[SevenNet-0 (machine-learned potential)] Mg3P2 (space group No. 164): E_form = -0.6 eV atom⁻¹; vs measured: Mg3P2 (Ia-3): formation enthalpy -464 kJ/mol (298 K)
[PET-MAD-S 1.6 (machine-learned potential)] YSc2P3 (space group P4/mmm) (remark: without LO-TO splitting): highest phonon wavenumber at q = 0 (without LO–TO splitting) = 349 cm⁻¹
[MACE-MPA-0 (machine-learned potential)] ordered PtNiSi0.5Ge1.5 (space group No. 6), +2% biaxial strain parallel to (001): mean atomic volume = 15 A^3/atom
[rigid-ion Morse (force field)] ordered Mg0.5Zn0.5O (space group No. 156), +2% biaxial strain parallel to (0001): strain energy = 3.550 meV per atom, average of the two in-plane principal stresses (tension taken as positive) = 2.024 GPa
[DFT (LDA)] SrAu2S4 (space group I41/a): E_form = -0.8 eV atom⁻¹
[PBE+D4] BiSbO4 (space group No. 14): theoretical minimum direct band gap = 1.260 eV
[DFT-PBE] Ti4C3N (space group Pm-3m), +1.6% biaxial strain in the (001) plane: theoretical band gap = 0.0 eV
[PBE+D3(BJ)] TaMoSe4 (space group No. 8): mean atomic volume = 20 A^3/atom